Simulation summary

amorphous In-Ga oxide (In:Ga = 1:1), H on metal at an O vacancy holding one H (charge -1; with two electrons trapped on metals); r²SCAN (remark: such values missed their lab check, which had only other elements; a learned potential made the glass; some sites may ionize in a larger cell; some sites aren't minima in HSE06; some sites include a lasting rearrangement of the glass; most sites are probably less stable than at charge +1); average absolute quadrupolar coupling constant C_Q of H-2, 7 sites bonded to 2 In: 0.054 MHz; average absolute quadrupolar coupling constant C_Q of H-2, 15 sites bonded to 1 In and 1 Ga: 0.074 MHz
amorphous InGaZnO₄ (a-InGaZnO₄), H on metal at interstitial H (charge -1); r²SCAN (remark: such values missed their lab check, which had only other elements; a learned potential made the glass; some sites aren't minima in HSE06; some sites include a lasting rearrangement of the glass; most sites probably have a lower form); average absolute quadrupolar coupling constant C_Q of H-2, 10 sites bonded to 2 In: 0.058 MHz; average absolute quadrupolar coupling constant C_Q of H-2, 13 sites bonded to 1 In and 1 Zn: 0.065 MHz
non-crystalline Ga-Zn oxide of metal composition Ga:Zn = 2:1, H on metal at an O vacancy holding two H (charge 0); LAK on r2SCAN geometries (remark: such values missed their lab check, which had only other elements; a learned potential made the glass); average absolute quadrupolar coupling constant C_Q of H-2, 7 sites bonded to 1 Ga and 1 Zn: 0.074 MHz
a-In–Ga–Zn–O with cation ratio In:Ga:Zn = 3:1:1, H on metal at an O vacancy holding one H (charge -1; with two electrons trapped on metals); HSE06 on r2SCAN geometries (remark: such values missed their lab check, which had only other elements; a learned potential made the glass; most sites may ionize in a larger cell; some sites aren't minima in HSE06; some sites include a lasting rearrangement of the glass; most sites are probably less stable than at charge +1); ²H nuclear quadrupole coupling constant C_Q (mean absolute value, 30 sites): 0.061 MHz; ²H C_Q magnitude (min. of 30 sites): 0.022 MHz; max abs(C_Q) for ²H over 30 sites: 0.104 MHz; standard deviation (1σ) of the magnitude of the ²H quadrupolar coupling constant C_Q over 30 sites: 0.019 MHz; average absolute quadrupolar coupling constant C_Q of H-2, 5 sites bonded to 2 In: 0.047 MHz; average absolute quadrupolar coupling constant C_Q of H-2, 3 sites bonded to 1 In and 1 Ga: 0.072 MHz